At the TASK level, an O vacancy near the monoclinic-HfO2(001)/amorphous-SiO2 interface (1.5 Å from interface 1, on the monoclinic HfO2 side) (remark: one site in one model; one charge is only metastable; the same calculation in HSE06 missed its lab check) shows a transition level above valence band of monoclinic HfO2 (-1/-2) of 5.74 eV.